First-principles data

Calculations on theta-TaN (space group P-6m2) with r2SCAN yield an electronic DOS in a window of about ±0.4 eV centered on the Fermi energy of 0.040 states/eV per atom.
With PBEsol, we obtain for Ti incorporated on the Nb sublattice (Ti_Nb) in beta-W-type Nb3In (1 out of 24) an electronic DOS in a window of about ±0.4 eV centered on the Fermi energy of 1.278 states/eV per atom.
Calculations on Al incorporated on the Mg sublattice (Al_Mg) in MgWRh6 (space group P4/mmm) (1 out of 4) with r2SCAN yield a substitution energy of -1.14 eV.
Calculations on a (11-20)-oriented surface of La4Te3S (space group R-3m) (4.4 Å thick film) with HSE06 yield a calculated electronic band gap of 0.00 eV.
Calculations on RhAsS (space group P213) with HSE06 yield a calculated minimum direct energy gap of 2.273 eV.
Calculations on BaVN3 (space group Cmcm) with PBEsol yield an electronic DOS in a window of about ±0.2 eV centered on the Fermi energy of 0.237 states/eV per atom.
Calculations on B substituting for C in Y2MnAuC (space group P4/mmm) (1 in 6) with SOGGA (remark: doubtful: it includes the strain energy of another functional's geometry) yield a substitution energy of 1.26 eV.
Calculations on Sr2PtPd3 (space group R-3m) with BEEF-vdW yield an electronic DOS in a window of about ±0.4 eV centered on the Fermi energy of 0.453 states/eV per atom.
Calculations on FrK2Au3Bi2 (space group R-3m) with PET-MAD-S 1.6 (machine-learned potential) yield a single-crystal elastic constant C44 of 14.22 GPa, a ν_H of 0.284, a longitudinal acoustic velocity (polycrystalline average) of 2.012 km s⁻¹, a speed of sound (shear waves, polycrystal) of 1.105 km s⁻¹ and an elastic Debye temperature θ_D of 112.9 K.
Calculations on a neutral missing Ag atom (v_Ag) in Ba2SrAg2 (space group P4/mbm) (30-atom simulation cell) with HSE06 yield an electronic DOS in a window of about ±0.4 eV centered on the Fermi energy of 0.674 states/eV per atom.
With r2SCAN, we obtain for W2NiP3 (space group C2/m) a unit cell dimension a of 12.58 Å, a lattice parameter b of 3.267 Å, a c-axis length of 8.471 Å, a calculated density of 10.26 g/cm³, an average nearest-neighbor distance ⟨d_NN⟩ of 2.338 Å and a β angle of the conventional unit cell of 105.1 deg.
With HSE06, we obtain for Cs4RbCuSb2 (space group R-3m) an enthalpy of formation of -0.40 eV atom⁻¹.
Calculations on Mo incorporated on the Zn sublattice (Mo_Zn) in Ti2ZnN (space group P63/mmc) (1 out of 8) with PBEsol+DMFT yield a largest long-lived d-shell local moment in the paramagnetic state of 0.203 μB and an instantaneous d-shell moment (maximum over sites) of 1.806 μB.
With PBEsol, we obtain for a (101)-oriented surface of NbPd (space group P4/mmm) (6.9 Å thick film) a surface energy σ of 2.23 J m⁻².
With PBEsol, we obtain for a (110)-oriented surface of Ta3Pt4 (space group I4/mmm) (11.9 Å thick film) an electronic DOS in a window of about ±0.2 eV centered on the Fermi energy of 0.535 states/eV per atom.
Calculations on neutral antisite Sb on the As sublattice (Sb_As) (site 3 of 7) in Ga7AlAs7Sb (space group R3m) (48 atoms per supercell, pure elements as reference) with HSE06 (remark: doubtful: it includes the strain energy of another functional's geometry) yield a ΔE_f of 0.83 eV.